Computed values

Calculations on Hf substituting for V in B-V2O5 [C2/c] (25% Hf) with HSE06 (remark: doubtful) yield a calculated widest band gap in the vicinity of the Fermi level of 1.900 eV. As measured, undoped V2O5 (Pmmn) has a band gap of 2.34 eV. With HSE06, we obtain for In substituting for Cd (next to 2 S, 1 Se and 1 Te) in Cd6S4SeTe [P1] (1 in 12) a ΔE_sub of 1.10 eV. With r2SCAN, we obtain for orthorhombic MnCo₂Ni₅ [No. 42] an enthalpy of formation of -0.08 eV atom⁻¹. With r2SCAN, we obtain for a (100) slab of tetragonal AgCu₃ [No. 129] (4.1 Å film) a γ_surf of 1.53 J m-2. Calculations on a neutral Hf-on-Ta antisite defect in monoclinic Hf₃Ta₂C₅ [No. 12] (30-atom cell) with r2SCAN yield an average nearest-neighbor outward relaxation at the defect site of 0.034 Å and a maximum host-atom displacement Δr_max of 0.035 Å. With HSE06, we obtain for a neutral Zn vacancy in Y3Zn2Ga [P4/mmm] (24-atom cell) a near-Fermi-level density of states (DOS, window half-width ≈ 0.4 eV) of 0.614 states/eV per atom. With HSE06, we obtain for a (101) slab of tetragonal Nb₄VGa₃ [No. 140] (11.1 Å film) a work function φ of 3.95 eV. With r2SCAN, we obtain for tetragonal Mg₂ZnCdS₃Se [No. 123] an elastic modulus C33 of 141.2 GPa, an elastic modulus C44 of 48.10 GPa, a Poisson's ratio (Hill) of 0.256, a longitudinal sound speed in the polycrystalline material of 5.693 km s⁻¹, a transverse sound velocity vt of the polycrystalline aggregate of 3.262 km s⁻¹ and an elastic Debye temperature θD of 405.6 K.